Simulation summary

[DFT (PBEsol)] Ag₃Fr₄NaS₄ (#12), P = 4 GPa: mean electron effective mass = 0.33 electron masses